Simulation summary

rev-vdW-DF2 gives Al(CH3)3 adsorbed on Al-terminated Al3Ti(110) precovered with 6.4 I per nm² (1.4 nm² cell) (remark: the layer has a lower arrangement that the search missed) a maximum Al-C bond length within the adsorbate of 1.98 Å. rev-vdW-DF2 gives Al(CH3)3 adsorbed on Al/Co-terminated CoAl(110) precovered with 6.6 CH3 per nm² (0.91 nm² cell) a maximum Al-C bond length within the adsorbate of 1.98 Å.